Simulation summary

orthorhombic Ta2VC3 (010) (Immm), 10.9 Å thick film by DFT-r2SCAN → surface energy σ 1.57 J m-2
VS2 (P-3m1), sheet, 3 layers by PBE+D3(BJ) → cleavage energy Ecl 0.64 J m-2
Ti2MnOs (Fm-3m) by RPBE → magnetization M 0.16 μ_B/atom
hexagonal Hf3Co3Ge2Si (P-6) by MACE-MPA-0 (machine-learned potential) → E_f -0.70 eV per atom
InTe (P63/mmc) by PBE+D3(BJ) → lattice parameter a 4.314 Å, lattice constant c 17.59 Å
hexagonal elemental tin (0001) (P6_3/mmc), 7.7 Å slab, dangling bonds saturated with H by MACE-MPA-0 (machine-learned potential) → excess energy per unit surface area vs. the bulk and free H2 molecules 0.306 J m-2
cubic palladium diselenide (100) (Pa-3), 6.2 Å thick film by DFT-PBEsol → surface energy σ 0.33 J m-2
rhombohedral InAlNSb (R3m), point defect Se_N, with 25% selenium by DFT (LDA) → lattice parameter a 4.056 Å, lattice constant c 19.21 Å, average nearest-neighbor distance at the doped site 2.374 Å, atomic volume change ΔΩ/Ω0 10.41 %
monoclinic ordered In0.5Ga0.5As0.25Sb0.75 (Cm) by DFT-r2SCAN → calculated band-gap energy 0.00 eV
MgAl (R-3m), (10-10) surface, 3.5 Å film by MACE-MPA-0 (machine-learned potential) → surface energy σ 0.81 J m-2
Sc2GaAlN4 (P4/mmm), (110) surface, 10.8 Å film by DFT-HSE06 → calculated band-gap energy 1.53 eV
orthorhombic ordered Cd0.25Zn0.75Se0.5Te0.5 (Cmm2) by DFT-PBE → θD^el 217.6 K